Simulation summary

(0001) face of ruthenium with 25% of its hcp hollows filled by oxygen in a 2×2 superstructure, N atom (in C8H20N2Si; bonded to 2 C and Si, and to Ru of the surface) of reacted SiH2(NEt2)2 (split into C8H20N2Si (on O and Ru) and 2 × H (on Ru)), at a coverage of 0.57/nm² / r²SCAN+rVV10 (remark: other products may be lower) / minimum N–C bond length 1.48 Å / length of the longest nitrogen–carbon bond 1.50 Å / internuclear distance of the nitrogen-silicon bond 1.81 Å / N–Ru bond length to the surface 2.32 Å / Δz above the uppermost heavy atom of the adsorbate-free surface 1.1 Å
amorphous SiO2 after drying, with 1.4 free OH/nm² and exposed, strained Si centers, N atom (bonded to 2 C and Si; one of 2 alike) of intact adsorbed SiH(NMe2)3, at a coverage of 0.69/nm² / r²SCAN+rVV10 (remark: one small patch, and a learned potential made the glass; the surface is metastable, as it has a lower form; at best metastable, as a reacted form is lower) / minimum N–C bond length 1.44 Å / length of the longest nitrogen–carbon bond 1.46 Å / internuclear distance of the nitrogen-silicon bond 1.69 Å / Δz above the uppermost heavy atom of the adsorbate-free surface 0.1 Å